formula, space group, case, theory, remark, result
rhombohedral YOF, R-3m, Nb on Y's site, DD-RSH-CAM, -, zero-phonon transition energy for hole capture by the q = +1 defect 4.88 eV; reorganization energy for hole capture by the q = +1 defect 1.61 eV; average phonon energy for hole capture in charge state +1 71 meV; lower bound on the Huang–Rhys factor S for hole capture in charge state +1 22.8; classical energy barrier for hole capture by multiphonon emission at charge +1 1.67 eV; vertical emission energy for radiative hole capture by the +1 state 3.27 eV
zircon-type hafnium(IV) silicate, -, manganese interstitial defect, DD-RSH-CAM, a lower state may be missing; this method missed its lab check on levels, zero-phonon transition energy for hole capture by the q = +1 defect 6.13 eV; reorganization energy for hole capture by the q = +1 defect 1.02 eV; average phonon energy for hole capture in charge state +1 76 meV; lower bound on the Huang–Rhys factor S for hole capture in charge state +1 13.5; classical energy barrier for hole capture by multiphonon emission at charge +1 6.39 eV; vertical emission energy for radiative hole capture by the +1 state 5.11 eV
Al7ScN8, Cm, "substitutional iridium on the aluminum site, alloy with ordered site occupancy, 2a crystallographic site with 4 adjacent nitrogen atoms, 1.91 Å away on average", r²SCAN with HSE06 band edges, -, ZPL of the conduction-band-to-defect transition (initial charge state +1) 2.87 eV; reorganization energy for electron capture by the q = +1 defect 0.71 eV; mean phonon energy of the q → q − 1 electron-capture transition with q = +1 72 meV; lower bound on the Huang–Rhys factor S for electron capture in charge state +1 9.9; classical barrier height E_b for radiationless electron capture at defect charge +1 1.65 eV; emission linewidth at 300 K for electron capture by the +1 charge state 0.57 eV
zircon-type ZrSiO4, -, substitutional tantalum on the zirconium site, DD-RSH-CAM, this method missed its lab check on levels, zero-phonon transition energy for hole capture by the q = 0 defect 5.51 eV; reorganization energy for hole capture by the q = 0 defect 1.00 eV; average phonon energy for hole capture in charge state 0 96 meV; lower bound on the Huang–Rhys factor S for hole capture in charge state 0 10.4; classical energy barrier for hole capture by multiphonon emission at charge 0 5.07 eV; vertical emission energy for radiative hole capture by the 0 state 4.51 eV